DFT results

Mg3Ga10Ge3P16 (P-43n)
functional: r2SCAN
bulk modulus: 81 GPa

Hf3TeSe (I4mm)
functional: PBEsol
bulk modulus: 72 GPa

Rh2Th2O7 (Fd-3m)
functional: r²SCAN+U
bulk modulus: 211 GPa

La3Th2Ti2N8 (I4/mmm)
functional: r2SCAN
bulk modulus: 156 GPa

Mg3Ni2 (Cmmm)
functional: r2SCAN
bulk modulus: 66 GPa

MgGa2Te2Se2 (C2)
functional: r²SCAN+rVV10
bulk modulus: 36 GPa

MnAs2O4 (P21/c)
functional: r²SCAN+U+rVV10
bulk modulus: 32 GPa

Hg4Cd30Te (C2/m)
functional: r²SCAN+rVV10
bulk modulus: 50 GPa

YScSiS (Cmcm)
functional: r2SCAN
bulk modulus: 101 GPa

Zr8GeSi7 (P21/m)
functional: r2SCAN
bulk modulus: 147 GPa

LiTi3Cu2 (P4/nmm)
functional: r²SCAN+rVV10
bulk modulus: 64 GPa

Ca4Bi4UO13 (P4/m)
functional: r²SCAN+rVV10
bulk modulus: 40 GPa

ScNi5 (F-43m)
functional: r2SCAN
bulk modulus: 175 GPa

La3Al (I4/mmm)
functional: PBEsol
bulk modulus: 43 GPa

W35C37 (Cm)
functional: r2SCAN
bulk modulus: 390 GPa

Nd2Rh2Al (Fdd2)
functional: r2SCAN
bulk modulus: 93 GPa

CsBa11Th4Au24Zn8 (P6/mmm)
functional: r2SCAN
bulk modulus: 53 GPa

Hf3WMo(PO4)6 (R3)
functional: r²SCAN+U
bulk modulus: 114 GPa

SrAcAlTiO6 (P42/mmc)
functional: r2SCAN
bulk modulus: 192 GPa

NaHf2Be3 (R-3m)
functional: r2SCAN
bulk modulus: 39 GPa

NaRhRuO4 (Pnma)
functional: r2SCAN
bulk modulus: 172 GPa

MnRuIrSi (F-43m)
functional: r2SCAN
bulk modulus: 261 GPa

Li2Mg5In2O9 (Cm)
functional: r²SCAN+rVV10
bulk modulus: 154 GPa

Sr2PbSnTe4 (R-3m)
functional: r²SCAN+rVV10
bulk modulus: 40 GPa